First-principles data

r2SCAN gives BiRuSr<sub>2</sub>O<sub>6</sub> in #225 a volume of 14.7 Å³/atom.

r2SCAN predicts that Sc2AuIn in P4/mmm has a volume of 21.0 Å³/atom.

PET-MAD-S 1.6 (machine-learned potential) predicts that Ga<sub>4</sub>Ag<sub>2</sub>YCa in #38 (-1.5% uniaxial strain along [100]) has a volume of 19.4 Å³/atom.

PET-OMAD-S (machine-learned potential) gives SnSr<sub>2</sub>H<sub>8</sub> in #12 (-1% biaxial strain in the (001) plane) a volume of 14.0 Å³/atom.